r²SCAN run on monoclinic HfO2 (space group P21/c, No. 14), complex formed by a Zr-for-Hf substitution and an O vacancy, on the O site with 4 Hf neighbours at a mean 2.20 Å, net spin 0 μB at charge 0 and 1 μB at charge -1 finished: configuration coordinate displacement ΔQ for the 0/-1 transition = 1.92 amu^½ Å, largest shift in atomic position between the relaxed 0 and -1 charge states = 0.11 angstrom
DD-r2SCAN run on InGaZnO4 (space group P2/m), N on O's site, with its cations ordered, on the O site with 2 Ga + 2 Zn neighbours at a mean 1.99 Å, net spin 2 μB at charge +3 and 1 μB at charge +2 (remark: one charge is never the lowest (negative U); the spin is unsure; an unsure charge correction) finished: configuration coordinate displacement ΔQ for the +3/+2 transition = 5.24 amu^½ Å, largest shift in atomic position between the relaxed +3 and +2 charge states = 0.40 angstrom
HSE06 run on β-Si3N4 (space group P63/m, No. 176), As-for-N substitution, on the N site with 3 Si neighbours at a mean 1.74 Å, net spin 1 μB at charge -1 and 0 μB at charge -2, in a metastable form at charge -1 (remark: one charge is never the lowest (negative U)) finished: configuration coordinate displacement ΔQ for the -1/-2 transition = 2.11 amu^½ Å, largest shift in atomic position between the relaxed -1 and -2 charge states = 0.31 angstrom
HSE06 run on wurtzite GaN (space group P63mc, No. 186), B-for-Ga substitution, net spin 1 μB at charge +1 and 0 μB at charge 0 finished: configuration coordinate displacement ΔQ for the +1/0 transition = 3.96 amu^½ Å, largest shift in atomic position between the relaxed +1 and 0 charge states = 0.56 angstrom
DD-r2SCAN run on diamond cubic Si, complex formed by a substitutional Bi atom and a monovacancy, net spin 1 μB at charge 0 and 2 μB at charge -1 (remark: the spin is unsure; may be a broken-symmetry spin state) finished: configuration coordinate displacement ΔQ for the 0/-1 transition = 2.01 amu^½ Å, largest shift in atomic position between the relaxed 0 and -1 charge states = 0.16 angstrom
HSE06 run on α-quartz SiO2 (space group P3221), Au on Si's site, net spin 2 μB at charge +1 and 1 μB at charge 0 finished: configuration coordinate displacement ΔQ for the +1/0 transition = 3.76 amu^½ Å, largest shift in atomic position between the relaxed +1 and 0 charge states = 0.46 angstrom
r²SCAN run on 4H-SiC (space group P63mc), interstitial B, net spin 0 μB at charge +3 and 1 μB at charge +2, in a metastable form at charge +2 finished: configuration coordinate displacement ΔQ for the +3/+2 transition = 2.67 amu^½ Å, largest shift in atomic position between the relaxed +3 and +2 charge states = 0.68 angstrom
HSE06 run on an O vacancy near the interface of amorphous Al2O3 on amorphous InGa3Zn2O8, 1.9 Å into the amorphous Al2O3 from interface 2, at a site bonded to 2 Al (remark: one site in one model; one charge is only metastable; not converged with the cell's size; this method missed its lab check; includes rebonding) finished: configuration coordinate displacement ΔQ for the +1/0 transition = 12.4 amu^½ Å
HISS run on alpha-Ge, substitutional N atom, net spin 0 μB at charge +1 and 1 μB at charge 0 finished: configuration coordinate displacement ΔQ for the +1/0 transition = 0.84 amu^½ Å, largest shift in atomic position between the relaxed +1 and 0 charge states = 0.02 angstrom
HSE06 run on N vacancy close to the interface between SiO2 and the underlying Si3N4, 3.1 Å into the amorphous Si3N4 from interface 1, at a site bonded to 3 Si (remark: one site in one model; not converged with the cell's size; this method missed its lab check; includes rebonding) finished: configuration coordinate displacement ΔQ for the -1/-3 transition = 13.2 amu^½ Å
HISS run on α-Al2O3 (space group R-3c, No. 167), Sb-for-Al substitution, net spin 1 μB at charge +1 and 0 μB at charge 0 (remark: one charge is never the lowest (negative U)) finished: configuration coordinate displacement ΔQ for the +1/0 transition = 2.01 amu^½ Å, largest shift in atomic position between the relaxed +1 and 0 charge states = 0.14 angstrom
HSE06 run on wurtzite AlN (space group P63mc), Si on N's site, net spin 1 μB at charge 0 and 0 μB at charge -1 finished: configuration coordinate displacement ΔQ for the 0/-1 transition = 1.36 amu^½ Å, largest shift in atomic position between the relaxed 0 and -1 charge states = 0.12 angstrom